{"compound": "Au3Cu–aluminum arsenide (110) interface", "method": "r2SCAN meta-GGA", "interfacial energy [J/m^2]": 0.58}
{"compound": "barium–c-BN(110) interface", "method": "r2SCAN meta-GGA", "interfacial energy [J/m^2]": 2.52}